Simulation summary

The Lu 4d5/2 core level of fergusonite lutetium orthotantalate (space group No. 15) was studied in HSE06, where its core-level-to-VBM binding energy difference equals 187.79 eV.